r2SCAN+rVV10 run on β-phase Si3N4 (0001) surface with areal densities of 6.0 NH2/nm² and 6.0 NH/nm², band of the O-C stretch of CH3 bonded to O (2 modes per cell) at the reacting site after the step N-H* + SiPh(OMe)3 → N-SiPh(OMe)2* + MeOH, supercell cross-section 1.5 nm² (remark: such values missed their lab check in r2SCAN+rVV10; the product may have lower forms) finished: lowest harmonic normal-mode frequency within the band = 1086 cm-1, maximum harmonic wavenumber among the band's modes = 1093 cm-1
r2SCAN+rVV10 run on a-SiO2 (4.1 OH/nm²), band of the symmetric C-H stretch of CH3 bonded to O (3 modes per cell) at the reacting site before the step O-H* + O-Hf(OMe)3* → (O)2Hf(OMe)2* + MeOH (earlier: Hf(OMe)4 monomer binds at O-H and loses OMe as MeOH), supercell cross-section 1.5 nm² (remark: such values missed their lab check in r2SCAN+rVV10; one small patch, and a learned potential made the glass) finished: lowest harmonic normal-mode frequency within the band = 2978 cm-1, maximum harmonic wavenumber among the band's modes = 2985 cm-1